crystal & space group & case & functional & remark & result \\
\hline
C dangling bond with three Si back bonds near the interface of SiO$_2$ on 4H-SiC{0001} polar faces & - & 0.8 Å into the 4H-SiC from interface 2, the C face, (000-1), of 4H-SiC against SiO2, total charge 0, reaction: C• + HF → C-F + H & HSE06 + transition-state theory with a kT/h prefactor & one path at one site in one model; not checked against measurements & log₁₀ of the forward reaction rate (s⁻¹) including zero-point energy at 125 °C -27.1; log₁₀ of the forward reaction rate (s⁻¹) including zero-point energy at 400 °C -10.5; log10 of the ZPE-corrected reverse rate constant in s⁻¹ at 125 °C 2.2; log10 of the ZPE-corrected reverse rate constant in s⁻¹ at 400 °C 6.8 \\
TiSi & Pnma & free-standing 0.73 nm thick (010) film, number of atomic layers N = 4 & RPBE on rescaled r2SCAN geometries & - & N(E$_F$) 0.535 states/(eV atom) \\